Simulation summary

CsCrSb2S7 (space group C2), spins up-up-down
functional: hybrid DFT (HSE06)
net magnetization: 0.1 Bohr magnetons per atom

HfNbO4 (space group P-421m)
functional: DFT-PBEsol
E_f: -3.0 eV atom⁻¹

WRu4Ag3 (space group I4/mmm)
functional: DFT-PBEsol
calculated band-gap energy: 0.0 eV

Cd7MgS6Se2 (space group P3m1)
functional: SevenNet-0 (machine-learned potential)
elastic stiffness coefficient c44: 12.28 GPa
polycrystalline Poisson's ratio ν (Hill average): 0.371
polycrystalline longitudinal sound velocity: 3.874 km s⁻¹
polycrystalline transverse sound velocity: 1.756 km s⁻¹
Debye temperature derived from elastic moduli: 197.0 K